DFT results

When adsorbed atomic S on the (110) surface of Mo (space group Im-3m) (unreconstructed, with the step along [1-11], on the vicinal (5 4 -1) surface with terraces 11.5 Å wide, one S per 8.1 Å of step, with S at the step, bonded to 2 Mo of the step's edge and 1 Mo of the terrace) is calculated with PBEsol (remark: converged only to about 0.04 eV), the change in the work function from the clean surface's is 0.23 eV.